atomic N adsorbed on α-cristobalite SiO2(101) with 2.4 OSiMe3 and 2.4 OH per nm², coverage 0.61 per nm² / r2SCAN+rVV10 (remark: not checked against measurements; one of several forms of this termination; at best metastable, as a reacted form is lower in r2SCAN+rVV10) / binding energy to the surface (negative if bound) -0.15 eV / adsorption energy referenced to half a gas-phase N2 molecule 4.65 eV
La-doped polar orthorhombic Hf0.5Zr0.5O2 (Pca2₁) with La on 6.25% of cation sites and charge-compensating vacancies on 1.56% of O sites, (111) film at +1% biaxial strain, one quasi-random Hf15Zr15La2O63 cell, uniform polarization reversal with oxygen crossing the cation planes, through Pbcm / HSE06 on r2SCAN+rVV10 geometries (remark: not checked against measurements) / activation barrier for ferroelectric switching 167.5 meV per formula unit
Cu_Ru in RuSi(110) (CsCl type, Ru/Si termination, depth 0.2 Å) / rev-vdW-DF2 / z(Cu) − z(top atoms of clean surface) -0.09 Å / displacement Δr of Cu from its nominal lattice site 0.08 Å / nearest Cu–Si separation 2.53 Å / nearest Cu–Ru separation 2.88 Å / Bader effective charge of Cu 0.01 e / largest shift in a host atom's position 0.10 Å
reaction HfCl2(OH)(g) → HfCl2(g) + OH(g) / r2SCAN-D4//ωB97X-D3(BJ) (remark: not checked against measurements) / D_0 5.82 eV
reaction RuCp2* + O* → Ru(Cp)* + cyclo[CH(O)CHCHCHCH]* on Ru(0001) / optB88-vdW//rev-vdW-DF2 (remark: this method puts whole depositions too far uphill) / reaction energy for separately adsorbed reactants and products -0.84 eV
cubic boron nitride, beryllium atom occupying a boron lattice site (BeB), charge -1 / DFT (r2SCAN) / Be off-site displacement Δr 0.00 Å
third transition state in the aqueous cleavage of the Si-O bond of Si(OH)3-OAl(OH)3⁻ (a cluster model of a silicate of Al) by water (helped by H3PO4), 3 further explicit waters, etchant at 1 mol/L, associative path; at this point: Si-O breaks / B3LYP-D4/C-PCM / distance between the central Si and the leaving O 2.244 Å / unsigned wavenumber of the imaginary mode 148 cm-1
clean (0001) face of Al2O3 in the alpha phase, surface Al atom (bonded to 5 O; 1.5 Å below the adsorbate-free surface's top heavy atom) beside intact adsorbed MoF6, coverage 0.73 per nm² / PBEsol ΔSCF on r2SCAN+rVV10 geometries (remark: its lab check passed, but had no case like this; partly dissociated, with a bond stretched by over 18%; its calibration, in a metal, may not carry over; at best metastable, as a reacted form is lower; a bond of the surface opens) / Al 2p3/2 BE (vs. E_vac of the adsorbate-free surface, one-point calibration to experiment) 78.71 eV